DFT results

At the HSE06 on r2SCAN geometries level, an O atom (of a hydroxyl; neighbours Ga at 2.18 Å (which has 5 O), In at 2.21 Å (6 O), In at 2.45 Å (4 O); H at 0.971 Å; 0.97 Å from the defect) at interstitial H (charge -1; as a hydroxyl; nearest metals Ga at 2.5 Å, In at 2.7 Å, Ga at 2.9 Å, In at 2.9 Å and Ga at 3.1 Å) in amorphous In-Ga-Zn oxide (In:Ga:Zn = 2:3:1) (remark: such values missed their lab check; a learned potential made the glass; metals trap two of the electrons, and in HSE06 such forms are almost never as stable as charge +1) shows a ¹⁷O QCC (C_Q) of -6.29 MHz and an asymmetry ηQ of the quadrupole coupling tensor of 0.10. At the r2SCAN+rVV10//rev-vdW-DF2 level, breakdown of Rh(CH₂CHCH₂)(CO)₂* into Rh(CO)₂* and CH₂CHCH₂* on an Rh(211) surface carrying a preadsorbed O layer of 7.5 atoms per nm² (cell cross-section 1.07 nm^2) (remark: the same calculation in rev-vdW-DF2 missed its lab check on clean surfaces' barriers; the layer rearranges into a higher form than its reference, and a lower one may exist; the slab's lower magnetic state isn't used) shows an activation barrier relative to the adsorbed reactant of 0.42 eV and an apparent activation energy relative to the gas-phase reactant of -2.58 eV.